Computed values

fluorinated monoclinic ZrO2(-111), with 18.0 F per nm², reaction ZrBr2* + F* + HBr(g) → ZrBr3* + HF(g) at a top Zr atom (originally bonded to 6 F; already out on the surface, 6.4 Å from its lattice site), in a rebuilt form of the surface, 1.33 nm² cell by rev-vdW-DF2//r2SCAN+rVV10 (remark: not checked against measurements; the surface has many rebuilt forms, and lower ones may exist; the surface is metastable, as it has a lower form) => ligand-uptake reaction energy 0.26 eV